First-principles data

Formula  Symmetry  System  Functional  Result
TaCr6Ge6  P6/mmm  -  PBEsol+DMFT  max. long-lived d moment (PM state) 0.436 μB; largest unscreened (instantaneous) d-shell local moment 1.972 μB; effective mass enhancement 1.397
VWZn  P3m1  -  PBEsol+DMFT  max. long-lived d moment (PM state) 0.268 μB; largest unscreened (instantaneous) d-shell local moment 1.883 μB; effective mass enhancement 1.197
B20 CrGe  P213  +0.75% uniaxial strain along [111]  PBEsol+DMFT  max. long-lived d moment (PM state) 0.948 μB; largest unscreened (instantaneous) d-shell local moment 2.211 μB; effective mass enhancement 1.991
VCd3  Pm-3m  -  PBEsol+DMFT  max. long-lived d moment (PM state) 3.862 μB; largest unscreened (instantaneous) d-shell local moment 4.005 μB
Co2NiAg3  P3m1  +2% biaxial strain in the (0001) plane, other dimensions held  PBEsol+DMFT  max. long-lived d moment (PM state) 1.736 μB; largest unscreened (instantaneous) d-shell local moment 1.906 μB
Cs2NaCoC6N6  Fm-3m  +1.2% biaxial strain in the (001) plane  PBEsol+DMFT  max. long-lived d moment (PM state) 0.039 μB; largest unscreened (instantaneous) d-shell local moment 1.256 μB
MnPd2PtNi4  P4/mmm  -  PBEsol+DMFT  max. long-lived d moment (PM state) 3.840 μB; largest unscreened (instantaneous) d-shell local moment 3.950 μB
Ti4C2SnPb  P2/m  -  PBEsol+DMFT  max. long-lived d moment (PM state) 0.124 μB; largest unscreened (instantaneous) d-shell local moment 1.578 μB; effective mass enhancement 1.135
Nb4IrRhAl6  P-3m1  -  PBEsol+DMFT  max. long-lived d moment (PM state) 0.134 μB; largest unscreened (instantaneous) d-shell local moment 1.748 μB; effective mass enhancement 1.089
Ta2NbS6  P-31m  on the lattice of Ta2CrS6  PBEsol+DMFT  max. long-lived d moment (PM state) 0.196 μB; largest unscreened (instantaneous) d-shell local moment 1.690 μB; effective mass enhancement 1.065
Cr3Fe  Cmcm  -  PBEsol+DMFT  max. long-lived d moment (PM state) 1.514 μB; largest unscreened (instantaneous) d-shell local moment 2.207 μB
ScZrCoZn  P4mm  -  PBEsol+DMFT  max. long-lived d moment (PM state) 0.468 μB; largest unscreened (instantaneous) d-shell local moment 1.497 μB; effective mass enhancement 1.367